Calculated properties

crystal & symmetry & case & theory & remark & result \\
\hline
bare (-111) surface of monoclinic HfO₂ & - & reaction Hf(acac)4* + 4 H* (on O) → Hf vacancy holding 4 H + Hf(acac)4(g) at a top Hf atom (originally bonded to 6 O), surface unit cell of 1.31 nm² & RPBE//r2SCAN+rVV10 & not checked against measurements; a state may be metastable; crowded by its periodic images & energy to desorb the etch product -1.26 eV \\
CH₂CHCH(ads) on HfN(100) with Hf/N termination & - & - & rev-vdW-DF2 & this method missed its lab check & formation energy referenced to gas-phase CH₄ and H₂ 2.65 eV \\
amorphous In-Zn-O with In:Zn = 1:5 & - & Zn atom (bonded to 4 O; 2.82 Å from the defect) at interstitial H (charge -1; as a hydroxyl; nearest metals Zn at 2.4 Å, Zn at 2.4 Å, Zn at 2.6 Å, Zn at 2.8 Å and Zn at 2.9 Å) & HSE06 on r2SCAN geometries & such values missed their lab check; a learned potential made the glass; it may ionize in a larger cell; metals trap two of the electrons, and in HSE06 such forms are almost never as stable as charge +1; includes a lasting rearrangement of the glass & ⁶⁷Zn quadrupole coupling constant (C_Q) 10.5 MHz \\
YCoGe₂ & Cmcm, orthorhombic & relaxed using the r2SCAN functional, c the shortest axis and b the longest & LAK & - & average Fermi velocity 6.04 ×10⁵ m/s \\
hydroxyl-covered (0001) face of alpha-Al₂O₃ with 15.3 bridged OH groups/nm² & - & band of the O-H stretch of OH bonded to two Al (the higher in wavenumber of 2 such; 2 modes per cell) at the reacting site before the step O-H* + Hf(OMe)4 → O-Hf(OMe)3* + MeOH, 1.4 nm² supercell & PBEsol & - & average bond length for the stretching mode 0.968 Å \\
w-GaN:Lu with Lu at 33.3% of cation sites & - & stress-free, Ga₃₂Lu₁₆N₄₈ SQS supercell, one configuration & r2SCAN+rVV10 & not checked against measurements & clamped static relative permittivity perpendicular to the c axis 10.44; clamped static relative permittivity along the c axis 12.94 \\
isolated Mg⁰–Ba⁰ atom pair & - & lowest electronic state found, classical scattering, repulsive part of the potential, Mg projectile on a stationary Ba target, lab-frame energy & scalar-relativistic r2SCAN & not checked against measurements & nuclear stopping cross-section εn at an incident energy of 118 eV 132 eV Å²; nuclear stopping cross-section εn at an incident energy of 353 eV 216 eV Å²; nuclear stopping cross-section εn at an incident energy of 1177 eV 357 eV Å²; nuclear stopping cross-section εn at an incident energy of 3531 eV 503 eV Å² \\
reaction CpH* → (Cp)* + H* on Al-terminated γ-TiAl(110) & - & - & harmonic transition-state theory on r2SCAN+rVV10//rev-vdW-DF2 & the same calculation in rev-vdW-DF2 missed its lab check on barriers; the slab's lower magnetic state isn't used & decadic logarithm of the forward rate coefficient in s⁻¹ at 200 °C 7.8; decadic logarithm of the forward rate coefficient in s⁻¹ at 300 °C 8.8; decadic logarithm of the forward rate coefficient in s⁻¹ at 400 °C 9.6; log10 of the reverse rate coefficient in s⁻¹ per surface site at 300 °C, for unit coverages of the reacting species 1.9; log10 of the reactive sticking coefficient at 300 °C -2.6 \\
dissociative ionization of gaseous C₂H₅Br by electron impact to give rearranged CH₂BrCH₂⁺, neutral H and 2 outgoing electrons & - & parent molecule: bromoethane & r2SCAN-D4//ωB97X-D3(BJ) & - & thermochemical onset at 0 K 11.75 eV \\
gaseous BiBr⁻ & - & doublet, anion of: bismuth monobromide & PBE0-D3(BJ)//ωB97X-D3(BJ) & - & Eel(quartet) − Eel(doublet) 0.15 eV \\
β-ZrF4(100) & - & reaction Zr(HCOO)4* → Zr vacancy + Zr(HCOO)4(g) at a top Zr atom (originally bonded to 6 F), 1.54 nm² cell & rev-vdW-DF2//r2SCAN+rVV10 & not checked against measurements; a state may be metastable & energy to desorb the etch product 3.45 eV \\
amorphous Ga-Zn-O with Ga:Zn = 2:1 & - & O atom (bonded to 2 Ga and 1 Zn at 1.83 to 1.93 Å), quenched sample no. 1, free of defects & r2SCAN with semicore states & such values missed their lab check; a learned potential made the glass & ¹⁷O C_Q 4.81 MHz \\
cubic SiC (3C, F-43m) with 3.12% of the silicon atoms replaced by gallium (1.5×10²¹ cm⁻³) & - & non-SOC calculation, ordered array of neutral impurities, host at its undoped r2SCAN lattice constants & TASK on r2SCAN geometries & the same calculation in HSE06 missed its lab check & m*h,opt 0.705 mₑ; Drude plasma frequency 1.72 eV \\
Pd₂Al₃ & P-3m1, trigonal & Al vacancy defect (VAl), mult. 2, site sym. 3m. & r2SCAN + dilute-defect thermodynamics with r2SCAN vibrations & this method missed its lab check on diffusion in compounds & log10 of the equilibrium defect concentration per lattice site at 400 °C in the stoichiometric crystal -17.5; log10 of the equilibrium defect concentration per lattice site at 400 °C with 0.2 at.% excess Al -18.1; log10 of the equilibrium defect concentration per lattice site at 400 °C with 0.2 at.% excess Pd -16.5 \\
gaseous MgMeCl & - & name: chloro(methyl)magnesium & binary-encounter-Bethe (BEB) theory on Hartree-Fock orbitals with an ωB97M-V threshold & not checked against measurements & total electron-impact ionization cross section at 12 eV 0.355 Å²; total electron-impact ionization cross section at 15 eV 1.70 Å²; total electron-impact ionization cross section at 20 eV 4.12 Å²; total electron-impact ionization cross section at 30 eV 6.97 Å²; total electron-impact ionization cross section at 50 eV 8.95 Å²; total electron-impact ionization cross section at 70 eV 9.13 Å² \\
reaction MoCp(CO)2(NO)* → MoCp(CO)2* + NO* on Mo(110) precovered with 4.6 H per nm² & - & 1.75 nm² surface supercell & RPBE//rev-vdW-DF2 & only an estimate, as no saddle converged & activation energy from the adsorbed reactant 0.68 eV; saddle-point energy with respect to the gaseous reactant -2.74 eV; change in transition-state energy from the clean surface, with both energies relative to the gas 0.21 eV \\
dissociation step Zn(C5H7O2)* → Zn* + C5H7O2* (C5H7O2 = acetylacetonate) on Ru(0001) & - & acac: acetylacetonate & rev-vdW-DF2 & this method missed its lab check; the saddle has no imaginary mode on a rigid slab & activation energy from the adsorbed reactant 0.10 eV \\
the aqueous cleavage of the Ge-O bond of Ge(OH)F2-OGe(OH)3 (a cluster model of GeO2) by F⁻ & - & 3 further explicit waters, etchant at 1 mol/L, associative path & LC-ωPBE-D3(BJ)/SMD//B3LYP-D4 & this method missed its lab check; in ωB97M-V/SMD it lies below a neighboring minimum, so is no barrier from that side & free energy of the Ge–F bond-forming transition state TS1 relative to the isolated reactants at 25 °C 9.7 kJ mol⁻¹ \\
substitutional Al on the Hf site with a paired O vacancy at the 180° domain boundary on the (010) plane in polar Pca2₁ Hf₀.₅Zr₀.₅O₂ & - & one defect pair of net charge +1 per 53 Å² of wall, located at (0, 0, 0) and (-0.25, -0.25, 0.25) of the non-polar parent cell, 3-coordinate oxygen site, cation species alternating plane by plane along c, tetragonal pattern conserved, polar layers in registry, oxygen remaining in its tetrahedral cation cage during wall motion & LDA on r2SCAN+rVV10 geometries & not checked against measurements & Eb of the pristine domain wall (same wall area) 0.080 eV \\
bare TiN(100) & - & reaction benzotriazole → C6H4N3* + H* (by N-H scission, with the H going to the surface's N), 1.16 nm² cell & optB88-vdW//r2SCAN+rVV10 & not checked against measurements & ΔE_rxn (separated reactants → adsorbed products) -1.52 eV \\
non-crystalline In–Ga–Zn oxide with [In]:[Ga]:[Zn] = 5:1:3 & - & In atom (bonded to 5 O; 3.46 Å from the defect) at interstitial H (charge -1; as H on metal; nearest metals Zn at 1.7 Å, In at 1.9 Å, In at 2.9 Å, Zn at 3.1 Å and In at 3.5 Å) & LAK on r2SCAN geometries & such values missed their lab check, which had only other elements; a learned potential made the glass; usually not the lowest form at this charge; includes a lasting rearrangement of the glass & ¹¹⁵In nuclear quadrupole coupling constant (C_Q) -192 MHz \\
A-lanthanum oxide & - & F substituting for O (FO), charge 0, spin 1/2, on the O site with 6 La at a mean 2.73 Å, about C3v symmetry, nucleus: O with 4 La at 2.32 to 2.38 Å, 2.37 Å from the atom with the most spin, mean of 3 alike & DD-PBE0 on HSE06 geometries & this charge is never the stable one; the defect's images may have set the spin's place & ¹⁷O A_iso -1.03 MHz; axial component of the ¹⁷O hyperfine tensor, (A∥ − A_iso)/2 -3.24 MHz; electric quadrupole interaction constant eQV_zz/h of O-17 1.00 MHz; Voronoi spin population of the atom 0.063 electrons \\
deposition of TiSi₂(s) from TiF₄(g) and 4 SiH₄(g), releasing 2 SiF₂(g) and 8 H₂(g) & - & - & rev-vdW-DF2 & this method missed its lab check, putting depositions too far uphill & reaction energy from total electronic energies 1.43 eV; Gibbs reaction energy at 200 °C, all gases at 1 bar each -1.61 eV; Gibbs reaction energy at 300 °C, all gases at 1 bar each -2.18 eV; Gibbs reaction energy at 400 °C, all gases at 1 bar each -2.77 eV \\
the reaction CH2* → CH* + H* on Mo/Si-terminated tetragonal MoSi2(110) & - & - & r2SCAN+rVV10//rev-vdW-DF2 & the same calculation in rev-vdW-DF2 missed its lab check & activation energy from the adsorbed reactant 0.20 eV \\
two-dimensional CuInP₂S₆ monolayer of the CuInP₂S₆ type & - & +4% isotropic in-plane strain, structural relaxation from a polar state, polarization directed upward & r2SCAN+rVV10 & not checked against measurements & minimum In–S distance for 6-fold coordinated In 2.61 Å; distance from 6-coordinate In to its farthest S neighbor 2.81 Å; Cu-S distance (Cu with 3 neighbors) 2.26 Å \\
isolated Ti⁰–Zr⁰ atom pair & - & lowest state found, referenced to the free atoms & scalar-relativistic PBE0 & not checked against measurements & energy relative to the separated atoms at R = 0.25 Å 9222.7 eV; energy relative to the separated atoms at R = 0.3 Å 6106.8 eV; energy relative to the separated atoms at R = 0.35 Å 4165.9 eV; energy relative to the separated atoms at R = 0.4 Å 2867.7 eV; energy relative to the separated atoms at R = 0.45 Å 2049.4 eV; energy relative to the separated atoms at R = 0.5 Å 1509.2 eV \\
amorphous In-Zn-O with In:Zn = 1:3 & - & O atom (bonded to 2 In and 2 Zn; 2.34 Å from the defect) at interstitial H (charge -1; as H on metal; nearest metals Zn at 1.6 Å, Zn at 1.7 Å, In at 2.7 Å, Zn at 2.7 Å and In at 2.8 Å) & r2SCAN & such values missed their lab check; a learned potential made the glass; usually not the lowest form at this charge & ¹⁷O C_Q 1.58 MHz; EFG asymmetry parameter η 0.20 \\
amorphous Si3N4 with 4.3 NH2 and 4.3 NH per nm² & - & reaction N-H* + Hf(MeCp)2Me(OMe) → N-Hf(MeCp)2Me* + MeOH (Hf(MeCp)2Me(OMe) = methoxo(methyl)bis(methylcyclopentadienyl)hafnium) at a full inhibitor layer of butanal (bound by butanal → C4H8O*; 0.9 per nm²), 1.16 nm² cell, gas at 10 Pa & transition-state theory on ωB97M-V//r2SCAN+rVV10 & not checked against measurements; its edge-sharing tetrahedra may be unusually reactive; one patch of a glass that a learned potential made; the slab has a lower form; with estimated vibrations & common logarithm of the net per-site reaction rate in s⁻¹ at 150 °C, competition from other reactions ignored -4.2; common logarithm of the net per-site reaction rate in s⁻¹ at 250 °C, competition from other reactions ignored -4.2; common logarithm of the net per-site reaction rate in s⁻¹ at 350 °C, competition from other reactions ignored -4.2 \\
Pt(MeCp)Me3 adsorbed on bare Si0.5Ge0.5(100), with buckled dimers (p(2×2)) & - & coverage 0.82 per nm², reacted: split into PtC8H13 (on Ge and Si) and CH3 (on Si), 4 Pt-C bonds opened & HSE06-D3//r2SCAN+rVV10 & the same calculation in r2SCAN+rVV10 missed its lab check; one random arrangement of the alloy; other products may be lower & reactive chemisorption energy, gas-phase reference (negative = exothermic) -3.04 eV \\
amorphous SiO2 with 4.1 OH per nm² & - & reaction [C2H3O2]* + Ru(EtCp)2 → EtCp* + [C2H3O2]Ru(EtCp) (Ru(EtCp)2 = bis(ethylcyclopentadienyl)ruthenium) at a full inhibitor layer of acetic acid (bound by AcOH + OH* → C2H3O2* + H2O; 3.4 per nm²), 1.45 nm² cell & ωB97M-V//r2SCAN+rVV10 & not checked against measurements; from a constrained structure, not a true saddle; one patch of a glass that a learned potential made; the slab has a lower form & ΔE‡ relative to the separated reactants 2.48 eV; ETS − EIS, with the adsorbed state as initial state (IS) 3.40 eV \\
CN-covered Al/Ni-terminated NiAl(110) & - & 0.94 nm² surface supercell & r2SCAN+rVV10//rev-vdW-DF2 & not checked against measurements; may be far too high, as forms that rebuild the surface were set aside & average formation energy per adsorbate at a coverage of 12.8 nm⁻², relative to gas-phase CH₄, NH₃ and H₂ 3.53 eV \\
bare CoSi2(111), ending in a Si-Co-Si trilayer & - & surface Co atom (bonded to 7 Si, and to Al of the adsorbate; 0.6 Å below the adsorbate-free surface's top heavy atom) beside reacted AlMe2(OiPr) (split into C4H10AlO (on Co and Si) and CH3 (on Si)), coverage 0.91 per nm² & RPBE ΔSCF on r2SCAN+rVV10 geometries & its lab check passed, but had no case like this; other products may be lower & binding energy offset of the cobalt 2p3/2 photoemission peak from the substrate's own peak -0.02 eV \\